Calculated properties

zinc-blende mercury sulfide by GGA-PBEsol => shear modulus (Hill average) 15.59 GPa, Young's modulus (Hill average) 43.05 GPa, elastic constant C11 70.72 GPa, elastic constant C12 54.89 GPa, elastic constant C44 24.47 GPa, Poisson's ratio (Hill average) 0.381; vs expt.: C11 = 81.3 GPa (β, 300 K), C12 = 62.2 GPa (cubic), C44 = 26.4 GPa (β, 300 K)